## ScCoBN (P4/nmm), (100) slab, 8.2 Å thick film
PBEsol results
surface energy γ: 2.6 J m-2

## NaLi4NBr2 (R-3m), (11-20) surface, 5.7 Å film
LDA results
remark: doubtful: it includes the strain energy of another functional's geometry
surface energy γ: 0.4 J m-2

## Ti3Al (P63/mmc), (10-11) surface, 13.5 Å film
r²SCAN+D3(BJ)-ATM results
surface energy γ: 2.5 J m-2

## Al5P2As3 (C2), (100) slab, 8.8 Å thick film
LDA results
remark: doubtful: it includes the strain energy of another functional's geometry
surface energy γ: 1.6 J m-2

## AuAg2In (I-4m2), (100) slab, 4.2 Å thick film
r²SCAN+rVV10+SOC results
remark: doubtful: it includes the strain energy of another functional's geometry
surface energy γ: 1.1 J m-2

## PdZn3 (I4/mmm), (100) slab, 5.7 Å thick film
r2SCAN results
surface energy γ: 1.3 J m-2

## TaTi2Si3 (P2/m), (100) surface, 11.2 Å film
r²SCAN+SOC results
surface energy γ: 1.8 J m-2

## rutile HfO2 (P42/mnm), (001) surface, 8.0 Å film
r2SCAN results
surface energy γ: 2.3 J m-2

## NbRu5Si4 (P4/mmm), (110) surface, 6.2 Å film
HSE06 results
remark: doubtful: it includes the strain energy of another functional's geometry
surface energy γ: 2.2 J m-2

## Ti5In2Sb (I4/mmm), (100) slab, 6.2 Å thick film
PBEsol results
surface energy γ: 1.5 J m-2

## HfNi8 (I4/mmm), (110) slab, 10.7 Å thick film
HSE06 results
remark: doubtful: it includes the strain energy of another functional's geometry
surface energy γ: 1.8 J m-2

## SrPt2CuSi2 (P-3m1), (10-10) surface, 10.8 Å film
r2SCAN results
surface energy γ: 1.6 J m-2

## BaCo2N2 (I4/mcm), (101) slab, 7.5 Å thick film
HSE06 results
remark: doubtful: it includes the strain energy of another functional's geometry
surface energy γ: 0.9 J m-2

## Ag2Cu3 (P4/nmm), (101) slab, 11.3 Å thick film
GAM results
remark: doubtful: it includes the strain energy of another functional's geometry
surface energy γ: 1.1 J m-2

## MgCu2O3 (Pmmn), (010) surface, 18.7 Å film
PBEsol results
surface energy γ: 1.4 J m-2

## PtAg3Zn4 (P4/mmm), (110) slab, 6.1 Å thick film
HSE06 results
remark: doubtful: it includes the strain energy of another functional's geometry
surface energy γ: 1.1 J m-2

## PdAuIn (R-3m), (11-20) slab, 6.6 Å thick film
SevenNet-0 (machine-learned potential) results
surface energy γ: 0.7 J m-2

## Y5Sn3 (I4/mcm), (101) surface, 13.5 Å film
HSE06 results
remark: doubtful: it includes the strain energy of another functional's geometry
surface energy γ: 1.0 J m-2

## MgCuP (P4/nmm), (001) slab, 18.3 Å thick film
LAK results
remark: doubtful: it includes the strain energy of another functional's geometry
surface energy γ: 0.8 J m-2

## CaAl2O4 (P21/m), (010) surface, 7.5 Å film
HSE06 results
surface energy γ: 1.0 J m-2

## HfB12 (Fm-3m), (001) slab, 3.7 Å thick film
PBEsol results
surface energy γ: 3.9 J m-2

## YScN2 (I41/amd), (110) slab, 6.6 Å thick film
HSE06 results
surface energy γ: 2.2 J m-2

## SnGe8C (R3m), (11-20) slab, 7.9 Å thick film
HSE06 results
remark: doubtful: it includes the strain energy of another functional's geometry
surface energy γ: 0.7 J m-2

## Ba4SiGe (R-3m), (11-20) surface, 13.9 Å film
vdW-DF3-opt1 results
remark: doubtful: it includes the strain energy of another functional's geometry
surface energy γ: 0.5 J m-2

## Sc5Sb4S (I4/mmm), (110) slab, 8.6 Å thick film
r²SCAN+SOC results
remark: doubtful: it includes the strain energy of another functional's geometry
surface energy γ: 0.5 J m-2

## hexagonal Cr2N, (10-10) slab, 16.3 Å thick film
LDA results
remark: doubtful: it includes the strain energy of another functional's geometry
surface energy γ: 3.1 J m-2

## Ni4Au3 (I4/mmm), (100) surface, 5.5 Å film
PBEsol results
surface energy γ: 1.6 J m-2

## Co6Al5Ge (Cmmm), (010) slab, 18.0 Å thick film
PBEsol results
surface energy γ: 2.1 J m-2

## Au2Ag3Zn6 (C2/m), (100) surface, 18.7 Å film
r2SCAN results
surface energy γ: 0.7 J m-2

## MgAg2GeTe4 (I-42m), (100) slab, 15.8 Å thick film
r²SCAN+SOC results
remark: doubtful: it includes the strain energy of another functional's geometry
surface energy γ: 0.5 J m-2

## Zr6N2O (Pnnm), (001) surface, 4.9 Å film
LDA results
remark: doubtful: it includes the strain energy of another functional's geometry
surface energy γ: 2.4 J m-2

## CrMnSb2O8 (Cmmm), (010) surface, 9.9 Å film
r²SCAN+rVV10 results
remark: not the ground state; doubtful: it includes the strain energy of another functional's geometry
surface energy γ: 0.8 J m-2